Crystal	Functional	Energy per unit interface area [J m-2]
MgY/diamond(111) interface	r2SCAN	1.86
PdCu₃/O-terminated diamond(110) interface	r2SCAN	2.02
MoNi3 on InGaAs2(001)	r2SCAN	0.88
Ni3Sn4 on Ge(001)	r2SCAN	0.70
VPt₃/c-BN(110) interface	r2SCAN	3.72
Nb3Au2 on AlN(10-10)	r2SCAN	1.98
Zr₃Si₂/O-terminated diamond(110) interface	r2SCAN	-4.31
PdZn/β-Ga₂O₃(010) interface	r2SCAN	1.82
NbRh/3C-SiC(001) interface	r2SCAN	1.33
Ni₂Si/H-terminated diamond(001) interface	r2SCAN	2.09
Hf₂Ga₃/CdSe(0001) interface	r2SCAN	0.30
NbC/diamond(110) interface	r2SCAN	4.48
VSn₂/GaAs(110) interface	r2SCAN	0.86
VNi₂/O-terminated diamond(110) interface	r2SCAN	-3.71
Ir/4H-SiC(0001) interface	r2SCAN	0.16
AuZn/InGaP₂(001) interface	r2SCAN	0.65
ScIr₂/c-BN(110) interface	r2SCAN	3.61
ErSi/Si(111) interface, with Ga segregated at the interface	r2SCAN	0.83
Pt/BAs(110) interface	r2SCAN	-0.07
Au/CdTe(110) interface	r2SCAN	0.65
ScH₂/diamond(001) interface	r2SCAN	3.08
HfSi/AlGaAs₂(001) interface	r2SCAN	1.02
YRh/InAlAs₂(001) interface	r2SCAN	-0.25
ZrRu/AlGaSb₂(001) interface	r2SCAN	0.60
Hf3Si2 on Si(001), with segregated Au	r2SCAN	0.89
TaCo₂Ga/4H-SiC(0001) interface	r2SCAN	2.59
Ni₃Sn₄/CdS(10-10) interface	r2SCAN	0.82
TaNi2Ga on Ge(001)	r2SCAN	0.95
HfB2 on β-Ga2O3(100)	r2SCAN	-1.62
Tl/CdSe(10-10) interface	r2SCAN	0.09
ErAu2 on 4H-SiC(000-1)	r2SCAN	1.85
Rh₂Sn/SiGe(110) interface	r2SCAN	-0.13